Simulation summary

At the r2SCAN on r2SCAN+rVV10 geometries level, a surface Al atom (bonded to 4 O, and to C of the adsorbate; 1.5 Å below the adsorbate-free surface's top heavy atom) beside reacted InMe3 (split into C2H6In (on O) and CH3 (on Al)) on am-Al2O3 with a surface OH concentration of 7.2 per nm² (coverage = 0.90/nm2) (remark: one small patch, and a learned potential made the glass; the surface is metastable, as it has a lower form; other products may be lower) shows a net Bader charge of the aluminum atom in the ground state of 2.46 e and a net Bader charge of the core-ionized aluminum atom, core-hole charge included of 2.75 e.
At the DLPNO-CCSD(T)/CBS//B3LYP-D4 plus ωB97M-V/SMD solvation level, the aqueous cleavage of the B-N bond of B(OH)2-NHSiH3 (a cluster model of SiBN) by water (3 further explicit waters, in pure water, associative path) (remark: this method missed its lab check; in ωB97M-V/SMD it lies below a neighboring minimum, so is no barrier from that side) shows a first transition-state free energy referenced to the reactants at infinite separation (boron–oxygen bond formation, 25 °C) of 71.7 kJ/mol.
According to ωB97X-D3(BJ), the product complex of the gas-phase protolysis Nb((CH3)3CN)(N(CH3)2)3 + HCOOH → Nb((CH3)3CN)(N(CH3)2)2(HCOO) + HN(CH3)2 (S = 0) has a distance between the Nb and N atoms whose bond is broken in the reaction of 2.42 Å, a niobium-nitrogen bond order from Mayer analysis for the bond that the reaction breaks of 0.32, a distance between the H and O atoms whose bond is broken in the reaction of 2.44 Å, a hydrogen-oxygen bond order from Mayer analysis for the bond that the reaction breaks of 0.00, a Nb–O distance (bond formed in the reaction) of 2.27 Å and a MBO(Nb–O) for the bond formed during the reaction of 0.78.
According to PBEsol, W impurity at the hcp Ru (10-12)[1-210] symmetric tilt GB (1.46 at/nm² of solute) (remark: the same calculation in r2SCAN missed its lab check) has an E_seg at the most stable site (reference: most stable site in bulk Ru, negative = bound) of -0.25 eV.
According to CCSD(T)//ωB97X-D3(BJ), the gas-phase ion-pair formation e⁻ + EtCOOH → CH3CH2CO2⁺ (rearranged) + H⁻ + e⁻ (parent molecule: propionic acid) (remark: not checked against measurements) has a thermodynamic threshold (T = 0 K) of 10.90 eV.
At the rev-vdW-DF2 level, SiCl/Mo(110) (cell cross-section 1.12 nm^2) shows a mean formation energy per adsorbate at 3.6 per nm², referenced to SiH4(g), HCl(g) and H2(g) of -2.53 eV, a mean formation energy per adsorbate at 5.3 per nm², referenced to SiH4(g), HCl(g) and H2(g) of -2.50 eV, a mean formation energy per adsorbate at 7.1 per nm², referenced to SiH4(g), HCl(g) and H2(g) of -2.48 eV, a mean formation energy per adsorbate at 8.9 per nm², referenced to SiH4(g), HCl(g) and H2(g) of -2.27 eV and a mean formation energy per adsorbate at 10.7 per nm², referenced to SiH4(g), HCl(g) and H2(g) of -2.13 eV.
At the r2SCAN on HSE06 geometries level, a nitrogen-for-oxygen substitution (N_O) in rutile germanium(IV) oxide (P42/mnm, #136) (charge 0, spin 1/2, about C2v symmetry, nucleus: O with 3 Ge at 1.87 to 1.91 Å, 2.69 Å from the atom with the most spin, mean of 4 alike) shows a ¹⁷O quadrupole coupling constant of 7.62 MHz and a N↑ − N↓ in the atom's Voronoi cell of 0.012 electrons.
At the PBEsol on HSE06 geometries level, Mg on Sn's site in rutile SnO2 (P42/mnm) (charge 0, spin 1, about C2v symmetry, nucleus: Sn with 6 O at 2.03 to 2.08 Å, 3.58 Å from the atom with the most spin, mean of 4 alike) (remark: not a gapped ground state in this method) shows a N↑ − N↓ in the atom's Voronoi cell of -0.001 electrons.